Computed values

LC-ωPBE-D3(BJ)/SMD//B3LYP-D4 run on aqueous-phase hydrolysis of the Ga-Sb linkage by H3O⁺ in the GaCl2(H2O)-SbH2 cluster representing GaSb, 3 additional explicit water molecules, 1 M etchant, hydrolysis (remark: this method missed its lab check; includes the metal's uptake of water; the metal may hold too few waters) finished: ΔG(intermediate) vs. separated reactants (bond intact, no new ligand on the metal except H2O, 25 °C) = 41.6 kJ/mol
PBE0-D3(BJ)/SMD//B3LYP-D4 run on the aqueous cleavage of the Si-Si bond of Si(OH)3-SiH3 (a cluster model of silicon) by HF2⁻, 6 further explicit waters, etchant at 1 mol/L, associative path (remark: this method missed its lab check) finished: free energy of the adduct intermediate relative to the isolated reactants at 25 °C = 34.6 kJ/mol